Computed values

HSEsol gives CaTiF₆(100) surface (C2/m, monoclinic) (8.2 Å film) a computed band-gap energy of 7.04 eV. HSE06 gives the (110) surface of PdNiCu4 (P4/mmm) (9.4 Å film) a vacuum work function of 4.66 eV. r2SCAN predicts that the (11-20) surface of InAl4P3Sb2 (R3m) (6.2 Å film) has an electron affinity χ of 4.85 eV. PBEsol predicts that FeIn₂S₄ (I4̄2m, tetragonal) has a volume per atom of 23.7 A^3/atom. HSE06 gives the (001) surface of Mg2Pd2Ga3 (C2/m) (6.2 Å film) (remark: doubtful: it includes the strain energy of another functional's geometry) a surface energy γ of 1.41 J/m². r2SCAN+rVV10 predicts that ZrTiN (C2/m, monoclinic) has a DOS near E_F (about ±0.2 eV) of 0.764 states/eV per atom. PBEsol gives tin substituting for indium (site 1 of 3) in Sr₅In₃ (Fmmm, orthorhombic) (1 in 12) a substitution energy E_sub of -0.83 eV. HSE06 predicts that Ni₅Al(101̄0) surface (P6̄2m, hexagonal) (14.9 Å film) has a computed band-gap energy of 0.00 eV.